{"formula": "Mn2FePtNi6Pd2", "sg": "P1", "xc": "r2SCAN+rVV10", "total magnetic moment per atom [Bohr magnetons per atom]": 1.34}
{"formula": "titanium hafnium niobium oxide (TiHf2NbO8)", "sg": "No. 65", "case": "(010) face, thickness t = 10.2 Å", "xc": "GGA-PBEsol", "total magnetic moment per atom [Bohr magnetons per atom]": 0.04}
{"formula": "manganese tin telluride (MnSn4Te5)", "sg": "No. 79", "case": "(110) face, thickness t = 6.9 Å", "xc": "HSE", "remark": "not the ground state", "total magnetic moment per atom [Bohr magnetons per atom]": 0.50}
{"formula": "LaFe2AlO6", "sg": "Imm2", "case": "(100) surface, 11.1 Å film", "xc": "HSE", "total magnetic moment per atom [Bohr magnetons per atom]": 1.00}
{"formula": "nickel oxide (Ni5O8)", "sg": "No. 12", "case": "(100) face, thickness t = 4.5 Å", "xc": "GGA-PBEsol", "remark": "not the ground state", "total magnetic moment per atom [Bohr magnetons per atom]": 0.31}
{"formula": "intermetallic FeNi4Al", "sg": "No. 12", "xc": "r²SCAN", "total magnetic moment per atom [Bohr magnetons per atom]": 0.71}
{"formula": "plutonium nickel carbide (PuNiC2)", "sg": "No. 38", "xc": "r²SCAN", "total magnetic moment per atom [Bohr magnetons per atom]": 1.34}
{"formula": "L21 TmPd2Sn", "case": "(110) face, thickness t = 4.7 Å", "xc": "GGA-PBEsol", "total magnetic moment per atom [Bohr magnetons per atom]": 0.32}
{"formula": "barium nickel fluoride (Ba2NiF6)", "sg": "No. 164", "case": "(10-10) face, thickness t = 9.9 Å", "xc": "LDA+U", "total magnetic moment per atom [Bohr magnetons per atom]": 0.22}
{"formula": "rock-salt thulium arsenide", "xc": "DFT-LDA", "total magnetic moment per atom [Bohr magnetons per atom]": 0.78}
{"formula": "intermetallic PtNi2Cu3", "sg": "No. 187", "case": "(11-20) face, thickness t = 3.9 Å", "xc": "HSE", "total magnetic moment per atom [Bohr magnetons per atom]": 0.40}
{"formula": "Tl2RuCl2Br4", "sg": "No. 12", "case": "(001) face, thickness t = 11.6 Å", "xc": "HSE", "total magnetic moment per atom [Bohr magnetons per atom]": 0.22}
{"formula": "titanium ruthenium arsenide (Ti5Ru6As)", "case": "thin film exposing the (001) face, ~13 Å thick, indexed on the ordered crystal's axes, outermost Ti replaced by V", "xc": "r²SCAN", "total magnetic moment per atom [Bohr magnetons per atom]": 0.21}
{"formula": "intermetallic MnFe2Ni", "sg": "No. 156", "case": "(11-20) face, thickness t = 4.9 Å", "xc": "HSE", "total magnetic moment per atom [Bohr magnetons per atom]": 2.83}
{"formula": "intermetallic Mo2CoNi", "sg": "No. 139", "case": "(100) face, thickness t = 3.7 Å", "xc": "DFT-LDA", "total magnetic moment per atom [Bohr magnetons per atom]": 0.00}
{"formula": "intermetallic Fe2Al", "sg": "No. 139", "xc": "N12", "total magnetic moment per atom [Bohr magnetons per atom]": 1.35}